DFT results

| compound | space group | system | method | electronic density of states near the Fermi level (within about 0.4 eV) [states/eV per atom] |
|---|---|---|---|---|
| C$_5$Hf$_2$WZr$_2$ | No. 166 | nitrogen on the carbon site (next to 6 Zr), 20% N-doped | r²SCAN | 0.246 |
| HfSi$_8$Ti$_2$Zr | No. 38 | - | r²SCAN | 0.247 |